Computed values

formula & symmetry & functional & cell parameter a [angstrom] & experiment \\
\hline
pyrite-type OsS$_2$ & Pa-3, No. 205 & HSE06 & 5.604 & a = 5.619 Å (pyrite) \\